Computed values

InAs(110) clean surface, reaction GeH4(g) → GeH3* + H* (dissociative adsorption; GeH3 goes to the In atom and H to the As atom) at two bonded surface atoms (bare In and bare As), surface supercell of 1.57 nm²
functional: RPBE//r2SCAN+rVV10
remark: not checked against measurements
adsorption energy of the reactant before it reacts (negative values mean binding): 0.11 eV
reaction energy relative to the separated reactants: 0.41 eV
reaction energy at the most stable site found, from separated reactants to product: 0.01 eV

amorphous InZnO_x (In/Zn = 5/1), O atom (bonded to 4 In at 2.10 to 2.42 Å), no defects, quench #6
functional: r2SCAN with semicore states
remark: such values missed their lab check; a learned potential made the glass
¹⁷O quadrupolar coupling constant C_Q: 3.63 MHz

a-Ga2O3, O atom (bonded to 3 Ga at 1.87 to 1.92 Å), no defects, quench #7
functional: LAK on r2SCAN geometries
remark: such values missed their lab check; a learned potential made the glass
¹⁷O quadrupolar coupling constant C_Q: 5.43 MHz

Co(tmeda)(C2H5)Cl* + H* → Co(tmeda)Cl* + C2H6* over Co(0001), tmeda: tetramethylethylenediamine
functional: r2SCAN+rVV10//rev-vdW-DF2
remark: this method puts whole depositions too far uphill; a pose with a barely broken bond is lower
ΔE of reaction with adsorbates at infinite separation: -0.74 eV

bare Ge(100), with buckled dimers (p(2×2)), O atom (bonded to C; O-C 1.14 Å; one of 5 alike) of intact adsorbed dicobalt hexacarbonyl tert-butylacetylene, coverage 0.78 per nm²
functional: r2SCAN on r2SCAN+rVV10 geometries
remark: partly dissociated, with a bond stretched by over 18%; less sure, as electrons probably drifted into a level that the hole pulls down
atoms-in-molecules (AIM) charge on O with the core vacancy present and its charge counted: -0.69 e
gain in QTAIM electron population of the adsorbate due to the core hole (exaggerates the charge transfer): 0.33

clean (001) face of TiSi2 in the C54 structure, surface Ti atom (bonded to 7 Si, and to O and C of the adsorbate; level with the adsorbate-free surface's top heavy atom; one of 2 alike) beside intact adsorbed dicobalt hexacarbonyl tert-butylacetylene, θ = 0.64 nm⁻²
functional: PBEsol ΔSCF on r2SCAN+rVV10 geometries
remark: its lab check passed, but had no case like this; the thin slab distorts; the surface is metastable, as it has a lower form; partly dissociated, with a bond stretched by over 18%
E_B(Ti 2p3/2) − E_B(substrate Ti 2p3/2): 0.61 eV

gaseous FeI2(CO)4, name: tetracarbonyldiiodoiron
functional: binary-encounter-Bethe (BEB) theory on G0W0 levels//ωB97X-D3(BJ)
remark: not checked against measurements
total electron ionization cross section at 10 eV: 0.651 Å²
total electron ionization cross section at 12 eV: 2.70 Å²
total electron ionization cross section at 15 eV: 5.67 Å²
total electron ionization cross section at 20 eV: 10.2 Å²
total electron ionization cross section at 30 eV: 17.7 Å²
total electron ionization cross section at 50 eV: 23.7 Å²

amorphous GaZnO_x (Ga/Zn = 5/1), O atom (neighbours Ga at 1.89 Å (which has 4 O), Ga at 1.94 Å (4 O), Zn at 2.01 Å (4 O); 2.6 Å from the defect) at an O vacancy with one H 2.3 Å away (charge 0; as H on metal; the missing O was bonded to 3 Ga; the metals nearest to the vacant site are Ga at 1.6 Å, Ga at 1.7 Å, Ga at 1.9 Å, Zn at 3.2 Å and Ga at 3.3 Å)
functional: LAK on r2SCAN geometries
remark: not checked against measurements; a learned potential made the glass; this form is never the stable one in HSE06
¹⁷O a_iso: -193 MHz
¹⁷O HFC tensor principal value of least magnitude: -177 MHz
principal ¹⁷O HFCC (middle in magnitude): -177 MHz
largest-magnitude principal value of the ¹⁷O hyperfine tensor: -225 MHz

metathesis reaction SiHCl(CH3)2 + AlH3 → SiH2ClCH3 + AlH2(CH3) in the gas phase
functional: ωB97M-V//ωB97X-D3(BJ)
quantum tunnelling correction factor at 100 °C from the Eckart model for the highest transition state: 1
quantum tunnelling correction factor at 200 °C from the Eckart model for the highest transition state: 1
quantum tunnelling correction factor at 300 °C from the Eckart model for the highest transition state: 1
quantum tunnelling correction factor at 400 °C from the Eckart model for the highest transition state: 1

AlN, Mo on the Al site, N↑ − N↓ equivalent to 1 μB at q = +2 and 2 μB at q = +1
functional: DFT-r2SCAN
remark: from an extrapolated curve; such barriers missed their lab check, and real ones can be far lower
classical thermal barrier for hole capture from the 1D configuration-coordinate model, starting charge state +1: 0.08 eV

a-In–Ga–Zn–O with cation ratio In:Ga:Zn = 1:1:2, O atom (of those within 4 Å) whose 1s level changes most at an O vacancy holding one H (charge -1; with two electrons trapped on metals)
functional: LAK ΔSCF on r2SCAN geometries
remark: not checked against measurements; a learned potential made the glass; without the cell's charged background, about 0.2 eV higher per unit of positive charge; most sites may ionize in a larger cell; some sites include a lasting rearrangement of the glass; most sites are probably less stable than at charge +1
avg. ΔBE(O 1s) (29 sites, vs. mean O BE of the defect-free film): -0.31 eV
O 1s core-level shift (CLS) from the mean O 1s BE of the defect-free film, minimum across 29 sites: -1.41 eV
O 1s core-level binding energy shift relative to the O average in the defect-free film (maximum over 29 sites): 0.90 eV
average O 1s BE shift for the 3 sites with 1 Ga and 2 Zn nearest neighbors (vs. the O mean in the defect-free film): 0.14 eV
average O 1s BE shift for the 3 sites with 1 Ga and 3 Zn nearest neighbors (vs. the O mean in the defect-free film): 0.50 eV
average O 1s chemical shift for oxygen bonded to 1 In, 1 Ga and 2 Zn (3 sites, relative to the mean oxygen binding energy in the defect-free film): 0.14 eV

rhombohedral YOF (space group R-3m), Co on Y's site
functional: DD-RSH-CAM
d_min(Co–O), q = +3: 1.82 Å
off-center displacement of Co (charge state +3): 0.74 Å
d_min(Co–O), q = 0: 1.84 Å
off-center displacement of Co (charge state 0): 0.57 Å
d_min(Co–O), q = -1: 2.07 Å
off-center displacement of Co (charge state -1): 0.34 Å

gas-phase TaCl4⁺ production via e⁻ + TaCl4(NH2) → TaCl4⁺ + NH2 + 2e⁻
functional: CCSD(T)//ωB97X-D3(BJ)
remark: not checked against measurements
minimum energy thermochemically required for the reaction at 0 K: 10.81 eV

gaseous V(NtBu)H3, name: (tert-butylimido)trihydridovanadium
functional: binary-encounter-Bethe (BEB) theory on G0W0 levels//ωB97X-D3(BJ)
remark: not checked against measurements
total electron ionization cross section at 12 eV: 0.579 Å²
total electron ionization cross section at 15 eV: 2.62 Å²
total electron ionization cross section at 20 eV: 6.93 Å²
total electron ionization cross section at 30 eV: 12.9 Å²
total electron ionization cross section at 50 eV: 17.7 Å²
total electron ionization cross section at 70 eV: 18.8 Å²

elementary step Al(CH2CHCH2)I2* + * → Al(CH2CHCH2)I* + I* on NiAl(100) with Al termination
functional: harmonic transition-state theory on optB88-vdW//rev-vdW-DF2
remark: the same calculation in rev-vdW-DF2 missed its lab check on barriers
base-10 logarithm of the forward reaction rate constant in s⁻¹ at 200 °C: 11.4
base-10 logarithm of the forward reaction rate constant in s⁻¹ at 300 °C: 11.6
base-10 logarithm of the forward reaction rate constant in s⁻¹ at 400 °C: 11.7
300 °C reverse rate constant per site at unit coverages, log10(k/s⁻¹): 10.3
log10 of the reactive uptake coefficient per gas-surface collision at T = 300 °C: 0.0

the aqueous cleavage of the Ti-N bond of TiF3-NHTi(OH)3 (a cluster model of the oxidised surface of a nitride of Ti) by OH⁻, 3 further explicit waters, etchant at 1 mol/L, hydrolysis
functional: ωB97M-V/C-PCM//B3LYP-D4
remark: this method missed its lab check; includes the metal's uptake of water; the metal may hold too few waters; forms with a further bridge, which can be much lower, were left out
Gibbs free energy of the reactant complex relative to the separated reactants at 25 °C: -157.3 kJ mol⁻¹
product-complex free energy at 25 °C, referenced to the free reactants: -206.5 kJ mol⁻¹